First-principles data

Formula; Space group; Theory; Largest atomic moment [μB]; Magnetisation [T]; Lead of parallel spins over the best other order [meV per magnetic atom]
MnSrBr4; P2/m; r²SCAN+U+rVV10; 4.59; 0.00; -1